Simulation summary

Calculations on Ag4SiGeS6 (space group Cm) with PET-OMAD-S (machine-learned potential) yield an incompressibility of 60 GPa.
Calculations on N on the O site (N_O) (site 1 of 3) in IrS2O8 (space group C2/m) (1-in-24 replacement) with LDA (remark: doubtful: the moment doesn't fit the electron count, so bands are partly filled on this k-mesh) yield a total spin magnetic moment of the cell of 1.825 μ_B and a largest on-site spin moment of 0.421 μ_B.
Calculations on L12 TiPt3 (space group Pm-3m) with TASK yield a density of electronic states g(E) within roughly 0.4 eV on either side of the Fermi level of 0.581 states/eV per atom.
Calculations on InAu2SnBi (space group C2/m) with r2SCAN yield a computed VBM–CBM gap of 0.0 eV.
With SevenNet-0 (machine-learned potential), we obtain for a (010)-oriented surface of C54 titanium digermanide (d_slab = 10.7 Å) a specific surface energy of 0.8 J/m^2.
With HSE12s, we obtain for Ba3Pd2Ge4 (space group C2/m) a density of electronic states g(E) within roughly 0.2 eV on either side of the Fermi level of 0.446 states/eV per atom.
With PBEsol+DMFT, we obtain for a (001)-oriented surface of ferrous pseudobrookite (iron dititanate) (d_slab = 15.0 Å) a largest screened d-shell local moment in the paramagnetic phase of 3.836 μ_B and a max. d-shell μ_inst of 3.866 μ_B.
Calculations on neutral Zn on the Ca site (Zn_Ca) in Ca2MgZn3 (space group P63/mmc) (36-atom cell, μi = μi(pure element)) with PET-OMat-S (machine-learned potential) yield an E_f of 0.6 eV.